When largely disordered Ti3Sc on a-HfO2, with 4.5 interfacial O atoms per nm² is calculated with r²SCAN with HSE06 band edges (remark: a learned potential made the glass; doubtful), the hole barrier is 4.578 eV.
We ran r²SCAN+rVV10 on P4/mmm TaRu(110) on I-42d AgGaSe2(110) and found that its shortest distance across is 2.44 Å and its interface dipole is 0.12 eV.
We ran r2SCAN meta-GGA on Dy on 3C-SiC(001) and found that its interface energy is 0.80 J/m².
When a WP2/c-BN(001) Schottky junction is calculated with r²SCAN with HSE06 band edges (remark: this method failed its lab check), the electron barrier is 3.62 eV and the hole barrier is 2.16 eV.
We ran r2SCAN meta-GGA on a TaSi2/c-BN(110) Schottky junction and found that its interface energy is 3.94 J/m².
We ran r²SCAN+rVV10 on Mg(OH)2(0001) (P-3m1) deposited on Al(111) (Fm-3m) (remark: this method missed its lab check) and found that its static permittivity of the film along the normal is 4.05.
We ran r²SCAN+rVV10 with HSE06 band edges on monolayer GeS on TiTe2 (remark: this method failed a lab check: a barrier's change between two contacts, against spectra) and found that its electron barrier is 1.778 eV and its hole barrier is 0.622 eV.
We ran r²SCAN+rVV10 on PrPt2(110) (Fd-3m) deposited on TiC(100) (Fm-3m) and found that its work of separation is 2.64 J/m², its shortest distance across is 2.06 Å and its contact potential is -1.19 eV.
We ran r²SCAN+rVV10 with HSE06 band edges on the Pt(001)/YF3(010) (β-YF3 type) interface and found that its electron barrier is 4.71 eV.
When NiSi2(110) (Fm-3m) deposited on BaB2Se6(001) (Cmce) is calculated with r²SCAN+rVV10, the shortest distance across is 2.33 Å and the interface dipole is 0.24 eV.
When monolayer MoSi2N4 on As(0001) is calculated with r²SCAN+rVV10 with HSE06 band edges (remark: this method failed a lab check: a barrier's change between two contacts, against spectra), the electron barrier is 0.871 eV and the hole barrier is 1.506 eV.
We ran HSE06+SOC on InAs0.125P0.875/In0.4375Al0.5625As on InP(001) and found that its electron barrier from the first layer into the second is 0.366 eV, its hole barrier from the first layer into the second is -0.073 eV, its calculated first layer's gap is 1.234 eV and its calculated second layer's gap is 1.528 eV.